Computed values

We ran DFT-LDA on a neutral Se vacancy in a sheet of ScSeCl (36-atom cell) and found that its E_vac − EF is 5.0 eV.
We ran DFT (PBEsol) on HfCuSi2 (100) (space group P4/nmm) (thickness t = 5.5 Å) and found that its E_vac − EF is 4.4 eV.
We ran DFT-LDA on the (100) surface of CaNi2P4 (space group Fddd) (5.1 Å film) and found that its E_vac − EF is 4.5 eV.
When Heusler DyPd2Sn (110) (thickness t = 7.1 Å) is calculated with DFT (PBEsol), the E_vac − EF is 3.6 eV.
When the (110) surface of ScPt2In (space group Fm-3m) (9.2 Å film) is calculated with DFT (PBEsol) (remark: doubtful), the E_vac − EF is 4.2 eV.
We ran DFT (r2SCAN) on Sr2Mg6Sn3 (10-10) (space group P-62m) (thickness t = 7.5 Å) and found that its E_vac − EF is 3.5 eV.
We ran r²SCAN+SOC on BaPd2SnSb (100) (space group P4/nmm) (thickness t = 9.3 Å) and found that its E_vac − EF is 3.8 eV.
We ran HSEsol on SrPtAs (11-20) (space group P-6m2) (thickness t = 4.3 Å) and found that its E_vac − EF is 3.8 eV.